{"compound": "BaScAsO5", "space_group": "C2/c", "system": "neutral native barium interstitial, pure-element reservoirs, 32-atom supercell", "method": "DFT-PBEsol", "formation enthalpy [eV]": 0.33}
{"compound": "ZrTa3C4", "space_group": "I4/mmm", "system": "neutral zirconium-on-tantalum antisite (site 2 of 2), pure-element reservoirs, 40-atom supercell", "method": "DFT-r2SCAN", "formation enthalpy [eV]": -0.86}
{"compound": "Ga3PAsSb", "space_group": "P-4m2", "system": "neutral P-on-As antisite, 24-atom cell, from the pure elements", "method": "DFT-PBEsol", "formation enthalpy [eV]": -0.10}
{"compound": "Pd9CuBi2", "space_group": "P4/mmm", "system": "neutral bismuth monovacancy, pure-element reservoirs, 24-atom supercell", "method": "N12", "remark": "doubtful: it includes the strain energy of another functional's geometry", "formation enthalpy [eV]": 3.40}
{"compound": "ZrMoAl6", "space_group": "P4/mmm", "system": "neutral oxygen at an interstitial site, pure-element reservoirs, 32-atom supercell", "method": "DFT-r2SCAN", "formation enthalpy [eV]": -1.76}
{"compound": "In4Ga4Se7Te", "space_group": "P1", "system": "neutral gallium monovacancy (site 2 of 4), pure-element reservoirs, 32-atom supercell", "method": "MACE-MPA-0+D3(BJ) (machine-learned potential)", "formation enthalpy [eV]": 2.04}
{"compound": "CsLiMnTe2", "space_group": "I-4m2", "system": "neutral manganese monovacancy, pure-element reservoirs, 45-atom supercell", "method": "PET-OMat-S (machine-learned potential)", "remark": "not the ground state", "formation enthalpy [eV]": 0.78}
{"compound": "SrAuAl4Ge2", "space_group": "R-3m", "system": "neutral Sr vacancy, 32-atom cell, from the pure elements", "method": "DFT-r2SCAN", "formation enthalpy [eV]": 3.48}
{"compound": "Ti2NbSi6", "space_group": "C222", "system": "neutral silicon monovacancy (14-fold site), pure-element reservoirs, 36-atom supercell", "method": "DFT-r2SCAN", "formation enthalpy [eV]": 2.81}
{"compound": "Pd2AuSnSb", "space_group": "P3m1", "system": "neutral antimony monovacancy, pure-element reservoirs, 30-atom supercell", "method": "r2SCAN+SOC", "remark": "doubtful: it includes the strain energy of another functional's geometry", "formation enthalpy [eV]": 1.12}
{"compound": "IrAg2Zn5", "space_group": "C2/m", "system": "neutral silver-on-iridium antisite, pure-element reservoirs, 32-atom supercell", "method": "DFT-HSE06", "remark": "doubtful: it includes the strain energy of another functional's geometry", "formation enthalpy [eV]": 1.14}
{"compound": "Ag2HgSe2", "space_group": "C2/m", "system": "neutral fluorine at an interstitial site, pure-element reservoirs, 35-atom supercell", "method": "DFT-PBEsol", "formation enthalpy [eV]": -1.62}
{"compound": "InSn3Se4", "space_group": "P4/mmm", "system": "neutral selenium monovacancy (next to 6 Sn), pure-element reservoirs, 32-atom supercell", "method": "DFT-PBEsol", "formation enthalpy [eV]": 1.96}
{"compound": "Ca2La4As3N2", "space_group": "I4/mmm", "system": "neutral oxygen at an interstitial site, pure-element reservoirs, 33-atom supercell", "method": "DFT-PBEsol", "formation enthalpy [eV]": -2.88}
{"compound": "Pd3CuO6", "space_group": "R3", "system": "neutral hydrogen at an interstitial site, pure-element reservoirs, 40-atom supercell", "method": "DFT-HSE06", "remark": "doubtful: it includes the strain energy of another functional's geometry", "formation enthalpy [eV]": -0.49}
{"compound": "TiAl", "space_group": "P3m1", "system": "neutral aluminum-on-titanium antisite (site 5 of 5), 40-atom simulation cell, Al-rich chemical potentials", "method": "MS-B86bl", "remark": "doubtful: it includes the strain energy of another functional's geometry", "formation enthalpy [eV]": -0.05}
{"compound": "Y2TiPd9", "space_group": "P4/mmm", "system": "neutral yttrium monovacancy, pure-element reservoirs, 24-atom supercell", "method": "DFT-PBEsol", "formation enthalpy [eV]": 5.55}
{"compound": "Ni4AlGe", "space_group": "Pmc2_1", "system": "neutral nickel monovacancy (next to 3 Al, 2 Ge and 8 Ni), pure-element reservoirs, 24-atom supercell", "method": "DFT-r2SCAN", "formation enthalpy [eV]": 0.93}
{"compound": "Zr2V3Al", "space_group": "R-3m", "system": "neutral vanadium-on-aluminum antisite, pure-element reservoirs, 24-atom supercell", "method": "DFT-HSE06", "remark": "doubtful: it includes the strain energy of another functional's geometry", "formation enthalpy [eV]": 0.47}
{"compound": "NaLaTi2O6", "space_group": "R3", "system": "neutral titanium monovacancy (site 1 of 2), pure-element reservoirs, 40-atom supercell", "method": "r2SCAN+D3(BJ)", "formation enthalpy [eV]": 16.24}
{"compound": "Sr4GeS5", "space_group": "I4", "system": "neutral germanium monovacancy, pure-element reservoirs, 40-atom supercell", "method": "DFT (LDA)", "remark": "doubtful: it includes the strain energy of another functional's geometry", "formation enthalpy [eV]": 1.81}
{"compound": "La2Ag3InAl4", "space_group": "P-4m2", "system": "neutral silver-on-lanthanum antisite, pure-element reservoirs, 30-atom supercell", "method": "DFT (LDA)", "remark": "doubtful: it includes the strain energy of another functional's geometry", "formation enthalpy [eV]": 3.64}
{"compound": "TaPd6Bi", "space_group": "P4/mmm", "system": "neutral palladium-on-bismuth antisite, pure-element reservoirs, 32-atom supercell", "method": "vdW-DF3-opt1", "remark": "doubtful: it includes the strain energy of another functional's geometry", "formation enthalpy [eV]": -0.25}
{"compound": "Sc6Ge2PTe3", "space_group": "C2/m", "system": "neutral Te vacancy (site 1 of 2), 36-atom cell, from the pure elements", "method": "PET-MAD-S 1.6 (machine-learned potential)", "formation enthalpy [eV]": 3.71}